Computed values

Calculations on titanium on the hafnium site in monoclinic hafnia (P21/c, #14) (charge -1, spin 1/2, about C1 symmetry, nucleus: Hf with 7 O at 2.04 to 2.29 Å, 3.22 Å from the atom with the most spin) with HSE (remark: hardly checked against measurements for such a metal; the isotropic part lacks core polarization) yield a ¹⁷⁷Hf HFC principal value A_ii (lowest in magnitude) of 3.75 MHz, a ¹⁷⁷Hf principal hyperfine coupling constant (middle by magnitude) of 4.02 MHz and a ¹⁷⁷Hf HFC principal value A_ii (greatest in magnitude) of 4.43 MHz.